Computed values

Q: What does r2SCAN+rVV10 give for a surface N atom (bonded to 6 W; 2.3 Å below the surface's top heavy atom; one of 8 alike) of bare tetragonal W2N(001), of the β-Mo2N type (remark: the surface is metastable, as it has a lower form)?
A: The N-W bond length (min) is 2.01 angstrom and the largest bonded N–W distance is 2.16 angstrom.